Simulation summary

formula & system & functional & remark & harmonic band position averaged over modes with intensities as weights [cm-1] & harmonic vibrational frequency upon H-to-D isotopic substitution [cm-1] \\
\hline
alpha-cristobalite SiO$_2$ (101) surface carrying 4.9 × 10¹⁴ single silanols/cm² & band of the O-H stretch of weakly hydrogen-bonded OH bonded to Si (the higher in wavenumber of 2 such; 2 modes per cell) at the reacting site before the step O-H* + SiH3(NiPr2) → O-SiH3* + HNiPr2, A$_{cell}$ = 1.6 nm² & r2SCAN+rVV10 & such values missed their lab check in r2SCAN+rVV10 & 3773 & 2747 \\